formula	symmetry	experiment	theory	result
potassium lead arsenide (KPbAs)	Pnma, No. 62	-	r2SCAN+rVV10	mass per unit volume 5.45 g/cm³; ΔE vs. competing phases 50 meV per atom; cohesive energy 2.77 eV/atom
lutetium sulfide (LuS2)	P4/nmm, No. 129	-	vdW-DF3-opt2	mass per unit volume 7.16 g/cm³; ΔE vs. competing phases 33 meV per atom; density of states at the Fermi energy 0.15 per eV per atom
lanthanum neodymium aluminum oxide (La5NdAl6O18)	P321, No. 150	-	r²SCAN	mass per unit volume 6.57 g/cm³; ΔE vs. competing phases 1 meV per atom
Al1 Cs4 Ga1 Sb2 Te2	C2, No. 5	-	r²SCAN	mass per unit volume 4.22 g/cm³; ΔE vs. competing phases 24 meV per atom; cohesive energy 2.70 eV/atom
Mg2HfTiN4	R-3m	-	PBEsol	mass per unit volume 6.60 g/cm³; ΔE vs. competing phases 32 meV per atom
barium hafnium titanium oxide (Ba4HfTi3O12)	R3m, No. 160	-	r²SCAN	mass per unit volume 6.58 g/cm³; ΔE vs. competing phases 2 meV per atom; cohesive energy 6.60 eV/atom
Bi1 Ge1 O5 Sb1	Cc, No. 9	-	r2SCAN+rVV10	mass per unit volume 6.97 g/cm³; ΔE vs. competing phases 33 meV per atom; cohesive energy 4.53 eV/atom
IrPd2PtCu4As	Amm2	-	r2SCAN+rVV10	mass per unit volume 12.50 g/cm³; ΔE vs. competing phases 128 meV per atom; cohesive energy 4.78 eV/atom; density of states at the Fermi energy 0.34 per eV per atom
zirconium molybdenum oxide (ZrMo8O26)	P-1, No. 2	-	r²SCAN	mass per unit volume 4.17 g/cm³; ΔE vs. competing phases 40 meV per atom; cohesive energy 5.72 eV/atom
Be4 O7 Se1	P1, No. 1	-	r²SCAN	mass per unit volume 3.09 g/cm³; ΔE vs. competing phases 75 meV per atom; cohesive energy 5.26 eV/atom
barium iron nitride (BaFeN3)	Cmcm, No. 63	-	PBEsol	mass per unit volume 4.72 g/cm³; ΔE vs. competing phases 115 meV per atom; density of states at the Fermi energy 0.20 per eV per atom
copper indium gallium selenide (Cu3In2GaSe6)	C2, No. 5	-	r²SCAN	mass per unit volume 5.65 g/cm³; ΔE vs. competing phases 4 meV per atom; cohesive energy 3.43 eV/atom
Fe3Co2NiSi2	P-4m2	-	r²SCAN	mass per unit volume 7.52 g/cm³; ΔE vs. competing phases 29 meV per atom; cohesive energy 5.03 eV/atom; density of states at the Fermi energy 0.47 per eV per atom
Cu4Zn3Ga	Im-3m	-	r²SCAN	mass per unit volume 8.59 g/cm³; ΔE vs. competing phases 19 meV per atom; cohesive energy 2.96 eV/atom; density of states at the Fermi energy 0.22 per eV per atom
As1 In3 Se3	Cm, No. 8	-	r2SCAN+rVV10	mass per unit volume 5.33 g/cm³; ΔE vs. competing phases 18 meV per atom; cohesive energy 3.30 eV/atom
Ti4SiAs3	P-6m2	-	r²SCAN	mass per unit volume 5.36 g/cm³; ΔE vs. competing phases 94 meV per atom; cohesive energy 4.90 eV/atom; density of states at the Fermi energy 0.56 per eV per atom
ScCo4Cd	F-43m	-	r²SCAN	mass per unit volume 7.97 g/cm³; ΔE vs. competing phases 33 meV per atom; cohesive energy 4.11 eV/atom; density of states at the Fermi energy 1.01 per eV per atom
As2 Ca3 Li2 Mg3 Na1 Sb1 Te3	P3m1, No. 156	-	r²SCAN	mass per unit volume 3.68 g/cm³; ΔE vs. competing phases 50 meV per atom; cohesive energy 3.27 eV/atom
Ca3La3In2 intermetallic	R-3m, No. 166	-	r²SCAN	mass per unit volume 4.81 g/cm³; ΔE vs. competing phases 107 meV per atom; cohesive energy 3.17 eV/atom; density of states at the Fermi energy 0.58 per eV per atom
TiAuGa intermetallic	F-43m, No. 216	-	r²SCAN	mass per unit volume 9.44 g/cm³; cohesive energy 4.12 eV/atom
potassium strontium molybdenum oxide (K2SrMo2O8)	R-3m, No. 166	-	r2SCAN+rVV10	mass per unit volume 3.86 g/cm³; cohesive energy 5.48 eV/atom
Al2O3	Pmc21	Al2O3 (phase not stated): density 3.98 g/cm³ (single crystal, whisker), cohesive energy 6.39 eV per atom	r²SCAN	mass per unit volume 2.86 g/cm³; cohesive energy 6.38 eV/atom
molybdenum aluminum carbide (Mo3AlC)	Cmcm, No. 63	-	r²SCAN	mass per unit volume 8.04 g/cm³; cohesive energy 5.73 eV/atom; density of states at the Fermi energy 0.535 per eV per atom
Cu1 Ga1 Hg1 S3 Se1 Zn1	P1, No. 1	-	r²SCAN	mass per unit volume 5.61 g/cm³; ΔE vs. competing phases 45 meV per atom; cohesive energy 3.13 eV/atom
AlB2-type NbB2	P6/mmm, No. 191	density 6.92 g/cm³ (hexagonal), cohesive energy 7.05 eV per atom (hexagonal, atomization energy from thermochemical data at 298 K)	r²SCAN	mass per unit volume 6.87 g/cm³; ΔE vs. competing phases 2 meV per atom; cohesive energy 7.03 eV/atom; density of states at the Fermi energy 0.33 per eV per atom
HgNbS2	Pmc21	-	r2SCAN+rVV10	mass per unit volume 6.93 g/cm³; ΔE vs. competing phases -2 meV per atom; cohesive energy 4.36 eV/atom; density of states at the Fermi energy 0.50 per eV per atom
Zr2TiCu3 intermetallic	P63/mmc, No. 194	-	r²SCAN	mass per unit volume 7.29 g/cm³; ΔE vs. competing phases 48 meV per atom; density of states at the Fermi energy 0.57 per eV per atom
As1 Sb1 Te3	C2/m, No. 12	-	r2SCAN+rVV10	mass per unit volume 6.10 g/cm³; ΔE vs. competing phases 18 meV per atom; cohesive energy 2.70 eV/atom
B1 Be30 Cu1 Se32	Pmm2, No. 25	-	HSE06	mass per unit volume 4.37 g/cm³; ΔE vs. competing phases 9 meV per atom
Li2LaY2Ga intermetallic	P4/mmm, No. 123	-	r²SCAN	mass per unit volume 4.28 g/cm³; ΔE vs. competing phases 109 meV per atom; cohesive energy 3.19 eV/atom; density of states at the Fermi energy 0.74 per eV per atom
C1 N6 Sc6 Zr2	Fm-3m, No. 225	-	r²SCAN	mass per unit volume 4.83 g/cm³; ΔE vs. competing phases 64 meV per atom; cohesive energy 6.62 eV/atom; density of states at the Fermi energy 0.19 per eV per atom
ScVCrSn intermetallic	F-43m, No. 216	-	r²SCAN	mass per unit volume 6.10 g/cm³; ΔE vs. competing phases 33 meV per atom; cohesive energy 4.19 eV/atom